Q: What does MS1 give for the neutral Se vacancy (site 3 of 3) in La8Ge3Se5 [#166] (vs. pure elements, 32 atoms/cell) (remark: doubtful: it includes the strain energy of another functional's geometry)?
A: The energy of formation is 4.72 eV.

Task: estimate the r²SCAN result for neutral N at an interstitial site in La5Sn3Cl [#193] (vs. pure elements, 36 atoms/cell).
Answer: energy of formation -1.24 eV

Task: estimate the HSE06 result for the neutral P vacancy (next to 2 Al and 2 In) in In2Al3P2As3 [#8] (30-atom supercell).
Answer: computed HOMO-LUMO gap 0.000 eV

Task: estimate the mBEEF result for a neutral Rh antisite on the Pt site in Fe4RhPt [#216] (vs. pure elements, 24 atoms/cell).
Answer: energy of formation 0.73 eV

Q: What does PBEsol give for NaBGeO4 [#82]?
A: The heat of formation is -2.08 eV/atom.

Task: estimate the SevenNet-0 (machine-learned potential) result for a neutral Ga antisite on the Al site in Ga3AlNP3 [#156] (vs. pure elements, 32 atoms/cell).
Answer: energy of formation 0.46 eV

Q: What does HSEsol give for YNi2CuGa4 [#166]?
A: The computed band-gap energy is 0.00 eV.

Q: What does PBEsol give for a (010)-oriented MnP-type iridium monosilicide surface [#62] (4.9 Å thick film)?
A: The surface energy is 2.23 J/m2.

Task: estimate the r²SCAN+SOC result for the (010) surface of PtAu5 [Cmmm] (17.9 Å film).
Answer: surface energy 1.17 J/m2

Task: estimate the r²SCAN result for Li substituting for Ag (site 3 of 3) in Ca2Ag4ZnAl3 [#115] (1 in every 16 substituted).
Answer: average distance from the impurity site to the 5 nearest atoms 2.605 Å and per-atom volume change ΔV/V_0 0.324 %

Task: estimate the PBEsol result for a (110)-oriented TiTa8 surface [#139] (13.9 Å thick film).
Answer: surface energy 2.57 J/m2

Q: What does r²SCAN give for As substituting for B in zinc-blende boron nitride (1 in every 27 substituted)?
A: The computed widest DOS gap near the Fermi level E_F is 3.955 eV and the computed HOMO-LUMO gap is 0.000 eV.
Measurements on undoped BN (zincblende, F-43m) find a band gap of 6.4 eV (300 K, indirect).

Q: What does HSE06 give for a (110)-oriented CsCl-type GdAl surface (5.1 Å thick film)?
A: The density of states within about 0.2 eV of the Fermi energy is 0.580 states/eV per atom, the spin polarisation in the vicinity of the Fermi level is 12.38 % and the max. atomic spin moment m_s is 7.073 Bohr magnetons.

Task: estimate the MACE-MPA-0 (machine-learned potential) result for Zr4N5 [#87].
Answer: elastic stiffness c44 113.9 GPa, ν_H 0.248, longitudinal acoustic velocity (polycrystalline average) 7.371 km/s, aggregate shear-wave velocity V_S 4.267 km/s and Θ_D (elastic) 596.2 K

Q: What does r²SCAN give for cubic cesium silver iron chloride (remark: not the ground state; doubtful)?
A: The conduction-band effective mass is 8.26 m0.

Q: What does HSE06 give for Al substituting for Ga in Ti10Ga6N [#162] (16.7% Al-doped)?
A: The density of states within about 0.4 eV of the Fermi energy is 0.625 states/eV per atom.